Computed values

HSE03 run on (100)-oriented CrTiHf2N4 surface (I-4m2, tetragonal), 6.6 Å film finished: D(E) averaged from about 0.2 eV below to about 0.2 eV above EF = 0.168 states/eV per atom, maximum spin magnetic moment on a single atom = 3.236 μB
r2SCAN run on Ti5Mo5Ge3Si3 (Cm), neutral Ti-on-Mo antisite (4-fold site), 32-atom cell, from the pure elements finished: energy of formation = -1.0 eV
optPBE-vdW run on (100)-oriented Cu2Pd5Sb surface (I4/mmm, tetragonal), 10.1 Å film finished: workfunction = 4.9 eV
GAM run on Ga3Zn3V (R-3m, rhombohedral) finished: D(E) averaged from about 0.4 eV below to about 0.4 eV above EF = 0.315 states/eV per atom
PBEsol+D3(BJ) run on In2S3 (Imm2), (110) surface, 11.2 Å film finished: E_vac − E_CBM = 4.7 eV
r2SCAN run on V6W (P-1) finished: length of lattice vector a = 4.249 Å, b lattice parameter = 4.991 Å, c-axis lattice parameter = 5.017 Å, mass density = 8.488 g/cc, mean nearest-neighbour distance = 2.585 Å, average bond length from W to its 8 closest atoms = 2.611 Å
PET-OMat-S (machine-learned potential) run on Pb5GeSe6 (P-62m, hexagonal) finished: V/N = 29 Å3/atom
rVV10 run on Ni5AsTe2 (I4/mmm), sheet, 3 layers finished: workfunction = 4.3 eV
r2SCAN+D3(BJ) run on chalcopyrite AgInS2 (I-42d), Sc substituting for Ag, 1 in 8 finished: ΔE_sub = -1.4 eV
rVV10 run on CuSiO3 (copper(II) metasilicate) (Pmma, orthorhombic) (remark: not the ground state) finished: maximum spin magnetic moment on a single atom = 0.665 μB
PBEsol run on Cu8Sb, thin (110)-oriented layer, about 11 Å thick, with Au for the outermost Cu (remark: doubtful) finished: D(E) averaged from about 0.2 eV below to about 0.2 eV above EF = 0.331 states/eV per atom
r2SCAN run on PdAu9Ag2 (P4/mmm), neutral Pd-on-Ag antisite, 24-atom cell, from the pure elements finished: energy of formation = -0.2 eV
HSE06 run on Ti2HfSiC4 (P3m1, trigonal) finished: E_form = -0.3 eV/atom
LDA run on Sn2Pb2Se3Te (Amm2, orthorhombic) finished: V/N = 27 Å3/atom
MACE-MPA-0 (machine-learned potential) run on BiSn2Ba3O9 (P-3m1, trigonal), neutral Sn vacancy defect (Vac_{Sn}), 30-atom cell, from the pure elements finished: energy of formation = 7.9 eV
LDA run on ZrNiGe (Pnma), (100) surface, 9.8 Å film finished: calculated energy band gap = 0.0 eV
LDA run on Ga8Co4Y (I4/mmm, tetragonal), neutral Ga vacancy defect (Vac_{Ga}) (14-fold site), 26-atom cell, from the pure elements (remark: doubtful: it includes the strain energy of another functional's geometry) finished: energy of formation = 1.3 eV
r2SCAN run on BiK3As6Se12 (P-3, trigonal), neutral As vacancy defect (Vac_{As}), 44-atom cell, from the pure elements finished: energy of formation = 1.6 eV
PBEsol run on HfSc2Ca3As6 (C2/m, monoclinic) finished: calculated energy band gap = 0.0 eV
SevenNet-l3i5 (machine-learned potential) run on AgZr2Sc2 (I4/mmm, tetragonal) finished: second-order elastic constant C44 = 26.19 GPa, ν (Hill average) = 0.360, longitudinal sound velocity vl (polycrystalline) = 3.995 km s⁻¹, transverse wave speed cT in a polycrystalline solid = 1.871 km s⁻¹, Debye temperature from elastic wave velocities = 222.5 K
HSE06 run on BiY2Te (R-3m, rhombohedral), Te-site S (S_{Te}), 1 in 7 finished: D(E) averaged from about 0.4 eV below to about 0.4 eV above EF = 0.312 states/eV per atom
PBEsol run on IrPtBaGe2 (I-4m2, tetragonal), neutral Ba vacancy defect (Vac_{Ba}), 25-atom cell finished: D(E) averaged from about 0.4 eV below to about 0.4 eV above EF = 0.357 states/eV per atom
HSE06 run on ZnKP, thin (11-20)-oriented layer, about 10 Å thick (on the ordered crystal's own axes), with Rb for the outermost K finished: calculated energy band gap = 1.8 eV
r2SCAN+rVV10 run on Al2CuIr2FeTi2 (P-4m2, tetragonal), Cu-site Zn (Zn_{Cu}), 1 in 4 finished: D(E) averaged from about 0.4 eV below to about 0.4 eV above EF = 0.379 states/eV per atom
r2SCAN+rVV10 run on CuSrF4 (I4/mcm, tetragonal), neutral Cu vacancy defect (Vac_{Cu}), 24-atom cell, from the pure elements finished: energy of formation = 5.1 eV
r2SCAN run on Hf2O (Pnnm, orthorhombic), O-site N (N_{O}), 1 in 8 finished: ΔE_sub = 1.5 eV
r2SCAN+rVV10 run on Al3Ir (Cmcm, orthorhombic) (remark: doubtful: it includes the strain energy of another functional's geometry) finished: E_form = -0.7 eV/atom
r2SCAN+D3(BJ) run on La5NS4 (R-3m, rhombohedral) finished: E_form = -2.3 eV/atom
HSE06 run on AlB2As3 (P3m1), neutral Al vacancy, 54-atom cell finished: calculated largest spacing between adjacent energy levels near the Fermi level = 0.332 eV, calculated energy separation between the highest filled and lowest empty states = 0.000 eV
DD-RSH-CAM run on HfGeO4 (hafnium germanate) (I4_1/amd, tetragonal), neutral H interstitial (H_{i}), 36-atom cell finished: calculated largest spacing between adjacent energy levels near the Fermi level = 3.783 eV, calculated energy separation between the highest filled and lowest empty states = 2.998 eV, M_tot per cell = 1 μB, maximum spin magnetic moment on a single atom = 0.307 μB
HSE06 run on (100)-oriented AlCu3Ni4 surface (I4/mmm, tetragonal), 5.4 Å film finished: calculated energy band gap = 0.0 eV
LDA run on AlB2-type hafnium diboride, B-site Br (Br_{B}), 1 in 16 (remark: doubtful: it includes the strain energy of another functional's geometry) finished: ΔE_sub = 9.7 eV